DFT results

DFT-PBEsol predicts that V_Pt in fcc platinum (lowest-energy structure on the migration pathway) (remark: this method missed its lab check) has a diagonal component of the isotropic elastic dipole tensor, P11 = P22 = P33 (positive for lattice expansion) of -11.9 eV. ωB97M-V//ωB97X-D3(BJ) gives ReOF → ReF + O (gas phase) (remark: not checked against measurements; a ground state's spin is unsure) a bond dissociation energy (BDE) at 0 K of 6.45 eV. RPBE predicts that Ag substituting for Cu at the (101)[010] symmetric tilt grain boundary in θ-CuAl2 (one solute atom per 0.92 nm²) (remark: not checked against measurements; a lower structure of the clean boundary exists) has a ΔE_seg for the lowest-energy segregation site, bulk CuAl2 substitutional reference (negative = attractive) of -0.19 eV. HSE06-D3(BJ)//r²SCAN+rVV10 with a CCSD(T) cluster correction gives the etch step (*Si)SiF3 + HF(g) + HF(g) → *SiH + HF(g) + SiF4(g) (HF breaking the last Si-Si back bond, with a second HF as the proton's relay; once the site has reacted with 2 HF) on Si(110) surface with each topmost Si atom bonded to one H atom (computational cell spanning 1.25 nm² in the surface plane) (remark: r2SCAN+rVV10 missed its lab check on barriers) an intrinsic activation barrier (referenced to the adsorbed reactants) of 2.16 eV and a saddle-point energy relative to the separated-reactant asymptote of 1.64 eV. HSE06 (partly with r²SCAN force constants) + T-matrix and Boltzmann transport predicts that Sb_Zn in indium gallium zinc oxide (R3m) (modeled as ordered, 1 x 10^20 defects per cm^3 of charge +3, ignoring phonon scattering by free carriers, mean over all directions) (remark: the same calculation in r2SCAN missed its lab check on dopants that give free carriers; the defect's scattering is probably a little low; the real, disordered material conducts heat much less well) has a κL at 200 K of 28.4 W/mK, a κL at 400 K of 13.8 W/mK and a κL at 600 K of 9.30 W/mK. hybrid DFT (HSE06) gives the V_Si–V_C center in 4H-silicon carbide (4H polytype, charge -3, spin 1/2, on the hexagonal site of C and the quasi-cubic site of Si, about Cs symmetry, nucleus: Si with 4 C at 1.87 to 1.89 Å, 3.03 Å from the atom with the most spin) (remark: the isotropic part lacks core polarization) an eigenvalue of A(²⁹Si) closest to zero of -21.8 MHz, a median-magnitude eigenvalue of A(²⁹Si) of -22.4 MHz and a largest-magnitude principal value of the ²⁹Si hyperfine tensor of -27.8 MHz. B2GP-PLYP-D3(BJ)//ωB97X-D3(BJ) gives the gas-phase dissociative ionization e⁻ + IrCp(NCMe) → IrCp + MeCN⁺ + 2 e⁻ (NCMe: acetonitrile) (remark: not checked against measurements) a thermochemical onset at 0 K of 13.97 eV. transition-state theory on r²SCAN+rVV10 predicts that the reaction O-H* + HfCp(NMe2)3 → O-Hf(NMe2)3* + CpH (HfCp(NMe2)3 = (cyclopentadienyl)tris(dimethylamido)hafnium) on β-Si3N4(0001) with 6.0 OH and 6.0 NH per nm² (1.50 nm² cell, gas at 10 Pa) (remark: this method missed its lab check on sticking probabilities; an approximate top, which may be no true saddle; the slab has a lower form; with estimated vibrations) has a log10(net TOF / s⁻¹) at 150 °C, without competing reactions of -7.7, a log10(net TOF / s⁻¹) at 250 °C, without competing reactions of -7.1, a log10(net TOF / s⁻¹) at 350 °C, without competing reactions of -6.6 and a log10(net TOF / s⁻¹) at 450 °C, without competing reactions of -6.2. r²SCAN+rVV10 predicts that the reaction Si-Si + H2O → Si-OH + H-Si of one molecule with one Si-Si bond in hydrogenated a-SiC containing 42 atom % H (Si40C44H60 supercell) (at one 2.4 Å bond picked as typical, with the attacked Si bonded to 1 H, 1 C and 2 Si, and the leaving Si to 3 C and 1 Si at angles of 89°, 111° and 119° to the bond, in the product) (remark: the glass is a bond-switching model) has a distance of the leaving Si from the Si under attack of 3.42 Å, a distance of the molecule's oxygen atom from the attacked silicon atom of 1.66 Å, an O(molecule)–H(transferred) distance of 2.31 Å and an interatomic distance between the departing Si and the migrating H of 1.49 Å. ωB97M-V//ωB97X-D3(BJ) gives the gas-phase dissociation ZnMe(SiMe3)⁺ → ZnMe⁺ + SiMe3 (remark: not checked against measurements) a dissociation energy at 0 K of 2.48 eV. optB86b-vdW on r²SCAN geometries gives Ru diffusion by exchange with a vacancy in niobium nitride (P-6m2) (Nb-site substitutional–vacancy pair, vacancy also on the Nb site) (remark: not checked against measurements; activation energies built on it missed their lab check) a migration barrier within the (001) plane of 3.16 eV, an upper limit on the migration energy for diffusion in all three dimensions of 3.94 eV and a peak energy of the highest impurity–vacancy exchange step, measured from the most strongly bound impurity–vacancy pair of 3.06 eV. r²SCAN-D4//ωB97X-D3(BJ) predicts that the gas-phase dissociative ionization e⁻ + Mo(EtCp)(CO)(NO) → Mo(EtCp)(CO)⁺ + NO + 2 e⁻ (remark: not checked against measurements) has a thermochemical onset at 0 K of 9.99 eV. B2GP-PLYP-D3(BJ)//ωB97X-D3(BJ) predicts that gaseous ZnClI (name: chloroiodozinc) has a vertical IE of 10.06 eV. DFT (r2SCAN) gives Ni solute at the Σ19 (116)/[1-10] symmetrical tilt grain boundary of bcc Mo (lowest-energy interstitial site, one solute atom per 0.61 nm²) (remark: this method missed its lab check) an impurity segregation energy with respect to the substitutional position in bulk Mo (negative = attractive) of -1.34 eV. HSE06 on r²SCAN+rVV10 geometries gives a free-standing (100) film of 5 cation layers cut from θ (C2/m) Al2O3 (indexed on a 11.8 × 2.9 × 5.6 Å cell, bare) (remark: not checked against measurements; the k-mesh can miss a band edge) a bulk-referenced EA on the higher-vacuum-level side of the slab of 3.87 eV and an electron affinity (EA) based on the bulk conduction band edge, on the side where the vacuum level is lower of 1.20 eV. rev-vdW-DF2//r²SCAN+rVV10 predicts that Cl2 on alpha-cristobalite SiO2(101) bearing 4.9 surface Si-CH3 groups per nm² (0.61 intact molecules per nm²) (remark: not checked against measurements; at best metastable, as a reacted form is lower in r2SCAN+rVV10) has a ΔE_ads (negative means binding) of -0.24 eV. hybrid DFT (HSE06) predicts that interstitial Cl in wurtzite CdS (P63mc) has a nearest-neighbour distance dNN of Cl (neighbour: S), charge +1 of 2.06 Å and a nearest-neighbour distance dNN of Cl (neighbour: Cd), charge -1 of 2.64 Å. r²SCAN+rVV10 predicts that the reaction MoF6 → MoF5* + F* (dissociative adsorption) on monoclinic-phase HfO2(-111) with no adsorbates (cell cross-section 1.31 nm² parallel to the surface) (remark: a further reaction gives a lower product) has an interatomic distance of the newly created Mo-O bond in the reaction product of 2.27 Å and an interatomic distance of the newly created F-Hf bond in the reaction product of 2.13 Å. PBEsol on HSE06 geometries gives a vacancy of O in rutile TiO2 (P42/mnm) (charge 0, spin 1, about C1 symmetry, nucleus: Ti with 6 O at 2.00 to 2.03 Å, with the most spin) (remark: not checked against measurements) a nuclear quadrupole coupling constant CQ of ⁴⁷Ti of 10.8 MHz. DFT (r2SCAN) predicts that an O atom (bonded to 1 In, 1 Ga and 1 Zn; 2.72 Å from the defect) at an O vacancy holding two H (charge +2; as one H on metal and a hydroxyl; the missing O was bonded to 2 In, 1 Ga and 1 Zn; nearest metals Zn at 1.9 Å, In at 2.2 Å, Ga at 2.4 Å, In at 2.6 Å and Zn at 3.2 Å) in a-In–Ga–Zn–O with cation ratio In:Ga:Zn = 2:1:2 (remark: not checked against measurements; a learned potential made the glass; without the cell's charged background, about 0.2 eV higher per unit of positive charge; with the core hole its sign may differ) has an initial-state chemical shift of the O 1s binding energy from its mean in the defect-free film of 0.13 eV and an O 1s BE shift (initial state only, same atom, defective minus pristine) of 0.47 eV. hybrid DFT (HSE06) predicts that an O vacancy near the interface of Si2N2O on Si(001) (2.3 Å into the amorphous Si2N2O from interface 2, at a site bonded to 2 Si) (remark: one site in one model; one charge is only metastable; includes a wider rearrangement of the stack; this method missed its lab check) has a thermodynamic charge-state transition energy (+2/+1) from the top of the silicon valence band of -0.01 eV, a CTL (+2/+1) depth below the Si CBM of 1.13 eV, an ε(+2/+1) − E_VBM, a-Si2N2O of 1.70 eV, an EC − Et (+2/+1, a-Si2N2O) of 3.31 eV, a thermodynamic charge-state transition energy (+2/0) from the top of the silicon valence band of -0.50 eV and a CTL (+2/0) depth below the Si CBM of 1.62 eV. ωB97M-V/SMD//B3LYP-D4 with no outer waters predicts that the aqueous species Ti(H3SiO4)(OH)5²⁻ (octahedral, singlet, ligand bound by 1 O, protonated at O ×3; ligand, in any protonation state: silicate) has a HOMO eigenvalue of -9.763 eV, a LUMO eigenvalue (state may have diffuse character) of 0.760 eV, a solvation free energy (continuum model) of -850.5 kJ/mol and a dipole moment (origin at the center of mass) of 2.87 D. transition-state theory on optB88-vdW//r²SCAN+rVV10 (no better than guessing on published processes) predicts that the initial uptake of bis(ethylcyclopentadienyl)ruthenium after the inhibitor (dimethylamino)trimethylsilane (100 Pa; a layer with a one-molecule gap in each cell wherever it stays, which leaves SiOCH with none) on TiN(111), with a full layer of NH in the places of the next N versus methylated amorphous SiO2 (a model of SiOCH), with 2.8 Si-CH3 and 1.4 OH per nm² (10 Pa precursor partial pressure) (remark: r2SCAN+rVV10 missed its lab check on sticking probabilities; first steps on ideal surfaces, not a film's selectivity; one patch of a glass that a learned potential made; the limits are for a further step that takes 1 s or no time; the slab may have a lower form; this approach missed its lab check on selectivity; uptake on NH-covered TiN may be too low; uptake on SiOCH may be too high) has a lower limit of log10 of the uptake rate on NH-covered TiN over that on SiOCH (150 °C) of -11.1 and a upper limit of log10 of the uptake rate on NH-covered TiN over that on SiOCH (150 °C) of -7.4. hybrid DFT (HSE06) gives N_O in bixbyite indium oxide (Ia-3) (charge +3, spin 1, about C1 symmetry, nucleus: N with 1 O at 1.26 Å and 1 In at 2.32 Å, part of the defect and with the most spin) a spin-up minus spin-down p occupation in the atom's PAW sphere of 0.816 electrons.